1. bixbyite In2O3 in Ia-3, Mn on In's site, on the In site with 6 O neighbours at a mean 2.18 Å, net spin 3 μB at charge +1 and 4 μB at charge 0, in a metastable form at charge 0: HISS (remark: the carrier changes its orbital on the way; from an extrapolated curve; such barriers missed their lab check, and real ones can be far lower) E_b,n (classical, CC diagram, q = +1 before capture) 0.00 eV
2. 4H-silicon carbide, Sc_{Si}–Sc_{Si} complex, Si(k) and Si(k) sites, total magnetization 0 μ_B (q = 0) and 1 μ_B (q = -1), metastable structure at q = -1: r²SCAN (remark: the spin is unsure; may be a broken-symmetry spin state; the carrier moves to other atoms on the way, and a lower barrier may exist; such barriers missed their lab check, and real ones can be far lower) classical h⁺ capture barrier (CCD curve crossing, q_initial = -1) 0.01 eV, hole capture barrier from Marcus theory (initial charge state -1) 0.00 eV
3. HfO2 in Pca21, C on O's site, on the O site with 3 Hf neighbours at a mean 2.10 Å, net spin 1 μB at charge +1 and 0 μB at charge 0, in a metastable form at charge +1: HISS (remark: such barriers missed their lab check, and real ones can be far lower) E_b,n (classical, CC diagram, q = +1 before capture) 1.16 eV, ΔE_b for e⁻ capture (Marcus), initial charge state +1 0.86 eV, hole capture barrier from Marcus theory (initial charge state 0) 1.30 eV
4. gallium nitride (GaN), Al_{Ga}–Li_{Ga} complex, total spin moment of 1 μB in the -1 charge state and 0 μB in the -2 charge state: HISS (remark: such barriers missed their lab check, and real ones can be far lower) E_b,n (classical, CC diagram, q = -1 before capture) 0.70 eV, ΔE_b for e⁻ capture (Marcus), initial charge state -1 0.72 eV, hole capture barrier from Marcus theory (initial charge state -2) 0.14 eV
5. monoclinic zirconium dioxide, point defect Be_{Zr}, total spin moment of 1 μB in the -1 charge state and 0 μB in the -2 charge state: HISS (remark: it has rearranged away from the named sites; one charge is never the lowest (negative U); the host also self-traps holes; from an extrapolated curve; such barriers missed their lab check, and real ones can be far lower) classical h⁺ capture barrier (CCD curve crossing, q_initial = -2) 0.00 eV
6. β-gallium(III) oxide, Mg_{Ga}–V_{Ga} complex, first Ga site 4-coordinate by O, mean 1.84 Å, second Ga site 4-coordinate by O, mean 1.84 Å, spin-only moments 1 μB (charge +1) and 2 μB (charge 0), charge 0 in a higher-lying local minimum: HISS (remark: the same atoms are lower as another defect; one charge is never the lowest (negative U); the pair isn't bound at some charges; the carrier changes its orbital on the way; one vibration describes it poorly; the host also self-traps holes; from an extrapolated curve; such barriers missed their lab check, and real ones can be far lower) classical h⁺ capture barrier (CCD curve crossing, q_initial = 0) 0.45 eV, hole capture barrier from Marcus theory (initial charge state 0) 0.13 eV
7. anatase titanium dioxide, point defect V_{Ti}, total magnetic moment 1 μB for q = -1 and 0 μB for q = -2, metastable configuration at q = -2: HSE06 (remark: one charge is never the lowest (negative U); the host also self-traps holes; from an extrapolated curve; such barriers missed their lab check, and real ones can be far lower) classical h⁺ capture barrier (CCD curve crossing, q_initial = -2) 0.12 eV
8. θ-Al2O3 in C2/m, Hf on Al's site, on the Al site with 6 O neighbours at a mean 1.93 Å, net spin 0 μB at charge +1 and 1 μB at charge 0: DD-r2SCAN (remark: such barriers missed their lab check, and real ones can be far lower) E_b,n (classical, CC diagram, q = +1 before capture) 0.05 eV, ΔE_b for e⁻ capture (Marcus), initial charge state +1 0.01 eV
9. zinc-blende GaAs in F-43m, interstitial Ta, net spin 2 μB at charge +1 and 1 μB at charge 0: HISS (remark: such barriers missed their lab check, and real ones can be far lower) E_b,n (classical, CC diagram, q = +1 before capture) 0.00 eV, ΔE_b for e⁻ capture (Marcus), initial charge state +1 0.00 eV, hole capture barrier from Marcus theory (initial charge state 0) 2.06 eV
10. beta-silicon nitride in P63/m, C_{N}–V_{N} complex, first N site 3-coordinate by Si, mean 1.73 Å, second N site 3-coordinate by Si, mean 1.74 Å, spin-only moments 0 μB (charge +2) and 1 μB (charge +1), charge +1 in a higher-lying local minimum: HSE06 (remark: one charge is never the lowest (negative U); from an extrapolated curve; such barriers missed their lab check, and real ones can be far lower) E_b,n (classical, CC diagram, q = +2 before capture) 0.76 eV
11. magnesium oxide (MgO), point defect Mn_{Mg}, total spin moment of 4 μB in the +1 charge state and 5 μB in the 0 charge state: DD-r2SCAN (remark: such barriers missed their lab check, and real ones can be far lower) E_b,n (classical, CC diagram, q = +1 before capture) 1.37 eV, ΔE_b for e⁻ capture (Marcus), initial charge state +1 1.60 eV, hole capture barrier from Marcus theory (initial charge state 0) 0.33 eV
12. c-boron nitride, point defect V_{B}, total magnetic moment 2 μB for q = +1 and 3 μB for q = 0, metastable configuration at q = +1: HSE06 (remark: may be a broken-symmetry spin state; such barriers missed their lab check, and real ones can be far lower) classical h⁺ capture barrier (CCD curve crossing, q_initial = 0) 0.01 eV, hole capture barrier from Marcus theory (initial charge state 0) 0.01 eV